First-principles data

near-interface Ti_Hf in an a-HfO₂/a-SiO₂ stack, 0.4 Å into the amorphous HfO2 from interface 2, at a site bonded to 7 O by TASK (remark: one site in one model; a metastable level in HSE06; includes a wider rearrangement of the stack; not converged with the cell's size; the same calculation in HSE06 missed its lab check) => Et − Ev (-2/-3), a-HfO₂ 4.14 eV
the gas-phase dissociation MoCl(CO)3 → Mo(CO)3 + Cl by PBE0-D3(BJ)//ωB97X-D3(BJ) (remark: not checked against measurements) => ΔE_diss(0 K) 3.61 eV
bilayer of GaSe-type Ga2SSe (Se-Ga-Ga-S from the bottom) on H-MoTe2 in AbA CbbC stacking, sites lettered from the bottom, anions in capitals, strained to a common lattice by HSE06 on r²SCAN+rVV10 geometries (remark: not checked against measurements) => K-point valence band edge referenced to the upper vacuum level -5.444 eV, contribution of layer 1 from the bottom to the valence band maximum 100 %, contribution of layer 2 from the bottom to the valence band maximum 0.00 %, CBM at K vs. vacuum (top surface) -4.109 eV, layer-projected weight of the conduction band minimum (CBM) on layer 1 from the bottom 100 %, layer-projected weight of the conduction band minimum (CBM) on layer 2 from the bottom 0.00 %
interstitial Cl in non-crystalline In-Ga oxide of metal ratio In:Ga = 2:1, at a site where it rests at charge -1 as a chloride ion, with Cl bonded to In at 2.61 Å, In at 2.61 Å, In at 2.89 Å, Fermi level at the conduction band minimum, against ½Cl2 by HSE06 (relaxed in HSE06) (remark: a learned potential made the glass; not checked against measurements; one site in one model) => defect formation energy E^f[X^q] for q = -1 -0.08 eV
hydrolytic scission of the Si–O linkage of SiF₃-OSi(NH₂)₃, a molecular model of silicon oxynitride, facilitated by H₃PO₄ in aqueous medium, 3 further explicit waters, etchant at 1 mol/L, associative path by ωB97M-V/SMD//B3LYP-D4 (remark: this method missed its lab check; no saddle was found, so a constrained structure stands in for it) => activation free energy from the separated reactants to the first transition state (Si–O bond formation) at 25 °C 11.5 kJ/mol
SrPdTl2 (Cmcm), r2SCAN structure, axes a < c < b by r2SCAN meta-GGA => ballistic-limit conductance per cross-sectional area, current crossing the (111) plane 0.502 ×10¹⁵ S/m²
beta-trisilicon tetranitride, titanium-for-silicon substitution complexed with an interstitial hydrogen atom (Ti_{Si}–Hᵢ), charge 0, spin 1/2, about Cs symmetry, nucleus: Si with 4 N at 1.67 to 1.75 Å, 3.02 Å from the atom with the most spin, mean of 2 alike by HSE06 hybrid DFT => Voronoi spin population of the atom 0.005 electrons, local s-channel spin population (PAW-sphere projection) 0.002 electrons, p-orbital spin population in the atom's PAW sphere 0.003 electrons
aqueous conversion of [Zn(C2H8N2)2(H2O)2]²⁺ (octahedral, singlet, ligand bound by 4 amine N) to [Zn(C2H8N2)2]²⁺ (tetrahedral, singlet, ligand bound by 4 amine N), balanced by liquid water; ligand, in any protonation state: ethylenediamine by ωB97M-V/SMD//B3LYP-D4 with 12 explicit outer waters and a learned potential's vibrations (remark: not checked against measurements; unsure by about 10 kJ/mol) => standard ΔG at 25 °C 21.0 kJ/mol
the reaction MoOF4(g) + 3 CH3CH2OH(g) → Mo(s) + 3 CH3CHO(g) + H2O(g) + 4 HF(g) by RPBE//rev-vdW-DF2 (remark: this method missed its lab check, putting depositions too far uphill) => reaction energy (electronic) 3.58 eV, Gibbs free energy of reaction at 200 °C and 1 bar partial pressure of each gas 0.44 eV, Gibbs free energy of reaction at 300 °C and 1 bar partial pressure of each gas -0.14 eV, Gibbs free energy of reaction at 400 °C and 1 bar partial pressure of each gas -0.72 eV
P21/c monoclinic phase of Hf₀.₅Zr₀.₅O₂ with Mg dopants on 3.12% of cation sites and W co-dopants on 3.12%, stress-free, one quasi-random Hf15Zr15MgWO64 cell by r²SCAN+rVV10 => average Born effective charge of Mg 2.38 e, average Born effective charge of Hf 5.20 e, average Born effective charge of Zr 5.26 e, average Born effective charge of W 6.74 e, average Born effective charge of O -2.59 e
4H-carborundum, boron-for-carbon substitution complexed with an oxygen-for-carbon substitution (BC–OC), 4H polytype, charge -1, C1 symmetry, atom: the defect's O, with 2 Si as neighbours by PBEsol at r²SCAN's lattice => highest local vibrational mode (LVM) frequency with only this atom allowed to move 792 cm-1
sapphire (aluminum(III) oxide), chlorine-for-oxygen substitution complexed with a native oxygen interstitial (Cl_{O}–Oᵢ), charge -1 by r2SCAN meta-GGA (remark: such values missed their lab check, which had only other elements) => Al 2p initial-state CLS (binding-energy scale, perfect-crystal reference) of one atom at a distance of 1.6 Å from the defect centre -0.18 eV, Al 2p initial-state CLS (binding-energy scale, perfect-crystal reference) of one atom at a distance of 1.8 Å from the defect centre -0.29 eV, Al 2p initial-state CLS (binding-energy scale, perfect-crystal reference) of one atom at a distance of 2.0 Å from the defect centre -0.17 eV, Al 2p initial-state CLS (binding-energy scale, perfect-crystal reference) of one atom at a distance of 2.1 Å from the defect centre -0.22 eV, Al 2p initial-state CLS (binding-energy scale, perfect-crystal reference) of one atom at a distance of 3.1 Å from the defect centre -0.35 eV, Al 2p initial-state CLS (binding-energy scale, perfect-crystal reference) of one atom at a distance of 3.7 Å from the defect centre -0.37 eV
coordination of the HO₂⁻ anion to [Al(HO₂)₂(H₂O)₄]⁺ in water to yield neutral [Al(HO₂)₃(H₂O)₃] and release one H₂O, ligand, in any protonation state: peroxide by r²SCAN-D4/SMD//B3LYP-D4 with no outer waters (remark: the same calculation in ωB97M-V/SMD missed its lab check; the method's mean absolute error on like measurements is 8.8 log units) => log10 of the stability constant at 25 °C 14.2
gas-phase reaction SbBr3 + HF → SbFBr2 + HBr by transition-state theory on ωB97M(2)//PBE0-D3(BJ) (remark: not checked against measurements; the barrier from the reactants' complex may be much higher) => decadic logarithm of the rate per molecule (s⁻¹) at T = 200 °C with 100 Pa of the co-reactant -4.2, decadic logarithm of the rate per molecule (s⁻¹) at T = 300 °C with 100 Pa of the co-reactant -2.9, decadic logarithm of the rate per molecule (s⁻¹) at T = 400 °C with 100 Pa of the co-reactant -2.0
an O vacancy near the interface of amorphous HfO2 on amorphous In3GaZn2O8, 6.3 Å into the amorphous In3GaZn2O8 from interface 2, total charge 0, reaction: the O vacancy + H2 → 2 H on its cations by HISS (remark: one path at one site in one model; may include a change elsewhere in the stack; not checked against measurements) => initial-state energy, EIS, with the lone neutral site and H₂ in the gas phase as the energy zero 0.38 eV, transition-state energy relative to the isolated neutral site and gas-phase H₂ 1.13 eV, FS energy referenced to the separated reactants, neutral site and gas-phase H₂ -0.16 eV
otherwise Cl-terminated Si(001)-(2×1), reaction SiH3CH3(g) → SiH2CH3* + H* (dissociative adsorption) at the two atoms of one dimer (bare Si and bare Si), 2.36 nm² cell by transition-state theory on HSE06-D3(BJ)//r²SCAN+rVV10 with a ωB97M-V cluster correction (remark: r2SCAN+rVV10 missed its lab check on barriers) => log10 of the rate coefficient in s⁻¹ for crossing the barrier out of the adsorbed state at 800 °C 10.7, log10 of the rate coefficient in s⁻¹ for crossing the barrier out of the adsorbed state at 1000 °C 11.0